At the r2SCAN+rVV10 level, Ga0.47In0.29Sn0.24O1.62 glass (remark: a learned potential made the glass) shows a density of 6.184 g/cm³, a Young's modulus of 120 GPa, a mean coordination of the cations of 5.29, a mean bond length of 2.025 Å and a formation energy of -1.87 eV/atom.

According to a learned potential, Si0.4Al0.36Ta0.24O1.03N0.61 glass has a density of 4.360 g/cm³, a number density of 77.49 atoms/nm³ and a mean coordination of the cations of 4.373.

At the r2SCAN+rVV10 level, amorphous Al65B35 oxynitride with 42% N (remark: a learned potential made the glass) shows a density of 2.798 g/cm³, a Young's modulus of 158 GPa, a mean coordination of the cations of 3.85, a mean bond length of 1.730 Å and a formation energy of -2.17 eV/atom.

According to r2SCAN+rVV10, Hf0.92Y0.08O1.79N0.11 glass (remark: a learned potential made the glass) has a density of 9.460 g/cm³, a Young's modulus of 157 GPa, a mean coordination of the cations of 6.47, a mean bond length of 2.129 Å and a formation energy of -3.61 eV/atom.

At the a learned potential level, Si0.44Y0.28Mg0.2Ta0.08O1.3N0.27 glass shows a density of 4.056 g/cm³, a number density of 77.32 atoms/nm³ and a mean coordination of the cations of 5.056.

At the r2SCAN with HSE06's shift level, amorphous Ge38Ga14Se48 (remark: a learned potential made the glass; this method failed a lab check: Tauc gap, between like materials) shows a calculated Tauc gap of 0.898 eV.

According to r2SCAN with HSE06's shift, ZnO-doped Ta2O5 glass (16.5 mol% ZnO) (remark: a learned potential made the glass) has a calculated Tauc gap of 4.57 eV and a refractive index at 633 nm of 2.122.

According to r2SCAN+rVV10, Nb2O5-doped Al2O3 glass (17 mol% Nb2O5) (remark: a learned potential made the glass) has a density of 3.626 g/cm³, a Young's modulus of 148 GPa, a mean coordination of the cations of 4.87, a mean bond length of 1.852 Å and a formation energy of -3.14 eV/atom.

According to r²SCAN, amorphous Zr77Al23 oxide (remark: a learned potential made the glass) has a static dielectric constant of 19.8.

According to r2SCAN+rVV10, SnO2-Al2O3-SiO2 glass (molar ratio 71.8:10.5:17.7) (remark: a learned potential made the glass) has a density of 5.338 g/cm³, a Young's modulus of 114 GPa, a mean coordination of the cations of 5.32, a mean bond length of 1.971 Å and a formation energy of -2.14 eV/atom.

At the r2SCAN with HSE06's shift level, Al2O3-Y2O3-HfO2 glass (molar ratio 55.8:21.2:23) (remark: a learned potential made the glass) shows a calculated Tauc gap of 5.85 eV and a refractive index at 633 nm of 1.825.

At the r2SCAN with HSE06's shift level, amorphous Al66Si21Ti13 oxide (remark: a learned potential made the glass) shows a calculated Tauc gap of 4.59 eV and a refractive index at 633 nm of 1.742.

According to r2SCAN with HSE06's shift, amorphous Ge48Sb18Te21S13 (remark: a learned potential made the glass; this method failed a lab check: Tauc gap, between like materials) has a calculated Tauc gap of 0.317 eV.

According to r2SCAN+rVV10, Nb2O5-doped TiO2 glass (5.3 mol% Nb2O5) (remark: a learned potential made the glass) has a density of 3.984 g/cm³, a Young's modulus of 113 GPa, a mean coordination of the cations of 5.56, a mean bond length of 1.936 Å and a formation energy of -3.24 eV/atom.

According to r2SCAN+rVV10, B5C23N10Si62 glass (density 2.486 g/cm³) (remark: a learned potential made the glass) has a Young's modulus of 170 GPa, a mean bond length of 2.044 Å, a formation energy of 0.0751 eV/atom and a pressure of -5.0 GPa.

According to r2SCAN+rVV10, amorphous Hf37Zr36Y27 oxide (remark: a learned potential made the glass) has a density of 6.823 g/cm³, a Young's modulus of 134 GPa, a mean coordination of the cations of 6.49, a mean bond length of 2.172 Å and a formation energy of -3.74 eV/atom.

At the r²SCAN level, Al2O3-HfO2-ZrO2-Sc2O3 glass (molar ratio 28.7:30.8:29.4:11.2) (remark: a learned potential made the glass) shows a static dielectric constant of 16.4.

According to r2SCAN+rVV10, amorphous Zr53Hf27Y20 oxide (remark: a learned potential made the glass) has a density of 6.453 g/cm³, a Young's modulus of 125 GPa, a mean coordination of the cations of 6.39, a mean bond length of 2.156 Å and a formation energy of -3.72 eV/atom.

According to r²SCAN, Y2O3-Nb2O5-HfO2 glass (molar ratio 35.7:23:41.3) (remark: a learned potential made the glass) has a static dielectric constant of 18.2.

At the r2SCAN+rVV10 level, amorphous Ge36Se50S14 (remark: a learned potential made the glass) shows a density of 3.926 g/cm³, a Young's modulus of 17.6 GPa, a mean coordination of 2.68, a mean bond length of 2.354 Å and a formation energy of -0.217 eV/atom.

According to r2SCAN with HSE06's shift, SnO2-SiO2-In2O3-ZnO glass (molar ratio 50.5:23.1:9.9:16.5) (remark: a learned potential made the glass) has a calculated Tauc gap of 2.84 eV and a refractive index at 633 nm of 1.931.

At the r2SCAN+D3 level, Te45.1As27Si18Se9.9 glass (remark: a learned potential made the glass) shows a formation energy of 0.0119 eV/atom.

According to r2SCAN+rVV10, SiO2-MgO-B2O3 glass (molar ratio 43.7:41.4:14.9) (remark: a learned potential made the glass) has a density of 2.528 g/cm³, a Young's modulus of 81.1 GPa, a mean coordination of the cations of 4.11, a mean bond length of 1.753 Å and a formation energy of -2.86 eV/atom.

According to r²SCAN, Si0.5Mg0.45B0.05O0.7N0.55 glass (remark: a learned potential made the glass) has a static dielectric constant of 9.06.